Calculations on vacant O site near the junction of GeO₂ with the (001) surface of Ge (0.4 Å into the amorphous GeO2 from interface 1) with HISS (remark: one site in one model; shallow levels aren't counted) yield an equilibrium charge state for any Fermi level position in the Ge gap of 0.00 e.